According to DFT-PBE, ZrVSiGe (Pmm2) (remark: doubtful: it includes the strain energy of another functional's geometry) has a ΔE_f of -0.36 eV/atom.
According to PBE+U, CoZnV4O8 (I-4) has a ΔE_f of -2.30 eV/atom.
At the rVV10 level, α-GeS shows a ΔE_f of -0.43 eV/atom. As measured, it has a formation enthalpy of -69 kJ/mol (298 K).
According to PET-OMAD-S (machine-learned potential), Al3Sn (C2/m) has a ΔE_f of 0.13 eV/atom.